| Formula | Symmetry | Theory | Bulk modulus B0 [GPa] |
|---|---|---|---|
| Al2Cu2S2TeSe | Cm, No. 8 | GGA-PBEsol | 69 |